crystal & symmetry & theory & formation energy per atom [eV/atom] \\
\hline
CsMgAs & P4/nmm, No. 129 & r2SCAN+rVV10 & -0.86 \\
LaCuTeSe & Pmmn, No. 59 & DFT-r2SCAN & -1.34 \\
LiSbS2 & C2/c, No. 15 & vdW-DF-cx & -0.74 \\
AgCdScI6 & P312, No. 149 & r2SCAN+rVV10 & -0.92 \\
KLiO & P6_3/mmc, No. 194 & DFT-HSE06 & -1.34 \\
AcThBiSb & R3m & r2SCAN+rVV10 & -1.16 \\
Li5NdB16O28 & P1 & DFT-r2SCAN & -2.63 \\
KZn(BH4)Cl2 & P2_1/m, No. 11 & r2SCAN+rVV10 & -0.79 \\
CaPdP & P63/mmc & DFT-r2SCAN & -1.12 \\
Na2NiRuAs2 & P4/nmm, No. 129 & DFT-r2SCAN & -0.46 \\
ordered Ga0.5Al0.5 & C2/m, No. 12 & DFT-r2SCAN & 0.08 \\
LiSr2PdH5 & Pmmm, No. 47 & DFT-r2SCAN & -0.57 \\
L12 ScIr3 & Pm-3m & DFT-r2SCAN & -0.66 \\
ScZr2Ru2Cu & P-3m1 & DFT-PBE & -0.51 \\
SrMg4Si & Cmcm, No. 63 & DFT-r2SCAN & -0.19 \\
Sc3CuAl3Ge2 & P-62m & DFT-r2SCAN & -0.68 \\
Pd2ZrIn & Fm-3m, No. 225 & DFT-PBE & -0.70 \\
LaGe3 & R-3m & DFT-r2SCAN & -0.47 \\
BaPd4P4 & I4/m, No. 87 & DFT-r2SCAN & -0.56 \\
TlTaSe2 & P63/mmc & DFT-PBEsol & -0.68 \\
BaAlSi3 & I4mm, No. 107 & DFT-r2SCAN & -0.17 \\
Ba2PtGa & Amm2, No. 38 & DFT-r2SCAN & -0.68 \\
Sr2LaH7 & Immm & r2SCAN+rVV10 & -0.66 \\
LiIr2Sb & I4/mmm, No. 139 & DFT-r2SCAN & -0.27 \\
K3NaAu2P2 & Pm & r2SCAN+rVV10 & -0.55 \\
PbSnTa2S4 & P-3m1, No. 164 & DFT-r2SCAN & -0.98 \\
Si3O4NF & Cm & DFT-r2SCAN & -2.72 \\
LiBaSb & P6_3/mmc, No. 194 & DFT-r2SCAN & -1.15 \\
CaScTcH6 & F-43m & DFT-r2SCAN & -0.60 \\
KTlO & P2_1/m, No. 11 & r2SCAN+rVV10 & -1.11 \\
Au2ZrAl & Fm-3m & DFT-r2SCAN & -0.58 \\
LaRuPO & P4/nmm, No. 129 & DFT-r2SCAN & -2.25 \\